Simulation summary

PBEsol on HSE06 geometries gives interstitial In in zinc-blende InP (F-43m) (charge +2, spin 1/2, about Td symmetry, nucleus: P with 4 In at 2.52 to 2.57 Å, 4.96 Å from the atom with the most spin, mean of 12 alike) (remark: the isotropic part lacks core polarization; in a test radical the isotropic part was over 25% off the all-electron value) a ³¹P isotropic hyperfine interaction a$_{iso}$ of 9.37 MHz and a dipolar ³¹P hyperfine coupling T (A∥ = A$_{iso}$ + 2T) of 0.99 MHz.
HSE06 gives the V$_{\mathrm{Ga}}$–V$_{\mathrm{P}}$ complex in 3C-gallium monophosphide (charge +2, spin 1, about Cs symmetry, nucleus: P with 4 Ga at 2.36 to 2.37 Å, 3.87 Å from the atom with the most spin) (remark: the isotropic part lacks core polarization) a ³¹P isotropic hyperfine interaction a$_{iso}$ of 15.6 MHz and a dipolar ³¹P hyperfine coupling T (A∥ = A$_{iso}$ + 2T) of 7.57 MHz.
PBEsol on HSE06 geometries gives the P$_{\mathrm{Si}}$–O$_{\mathrm{i}}$ complex in alpha-quartz silicon(IV) oxide (P3$_{2}$21) (charge 0, spin 1/2, about C2 symmetry, nucleus: P with 5 O at 1.57 to 1.65 Å, part of the defect, 1.57 Å from the atom with the most spin) (remark: the isotropic part lacks core polarization; in a test radical the isotropic part was over 25% off the all-electron value) a ³¹P isotropic hyperfine interaction a$_{iso}$ of -104 MHz and a dipolar ³¹P hyperfine coupling T (A∥ = A$_{iso}$ + 2T) of -2.29 MHz.
r²SCAN on HSE06 geometries gives P on Si's site next to interstitial C in 4H-SiC (P63mc) (4H polytype, charge 0, spin 1/2, on the hexagonal site of Si, about Cs symmetry, nucleus: P with 4 C at 1.67 to 1.82 Å, part of the defect, 1.67 Å from the atom with the most spin) (remark: the isotropic part lacks core polarization) a ³¹P isotropic hyperfine interaction a$_{iso}$ of -52.3 MHz and a dipolar ³¹P hyperfine coupling T (A∥ = A$_{iso}$ + 2T) of -4.37 MHz.